{"compound": "PbSbS₂Br", "space_group": "C2/m, No. 12", "method": "MACE-MPA-0+D3(BJ) (machine-learned potential)", "ΔE_f [eV per atom]": -0.66}
{"compound": "ordered Hf₀.₅Ti₀.₅Se₂", "system": "point defect Cl_Se (next to 2 Hf and 1 Ti) in a sheet, doped with 12.5% chlorine", "method": "PBE+SOC", "remark": "doubtful", "E_vac − E_F [eV]": 4.93}